Computed values

Compound, Space group, Theory, Result
CrS2IO8, C2/m, r2SCAN+U, conduction-band density-of-states effective mass 4.2 m_0; conduction-band effective DOS at room temperature 2.1e+20 per cm³; energy separation to the next conduction band of the same spin 0.03 eV; hole effective mass mh* 5.1 m_0; mh* (DOS) 7.7 m_0; effective valence band density of states (300 K) 5.3e+20 per cm³
Zn4SeS3, P-43m, r²SCAN, conduction-band density-of-states effective mass 0.19 m_0; conduction-band effective DOS at room temperature 2e+18 per cm³; energy separation to the next conduction band 0.96 eV; hole effective mass mh* 0.74 m_0; mh* (DOS) 2.2 m_0; effective valence band density of states (300 K) 8e+19 per cm³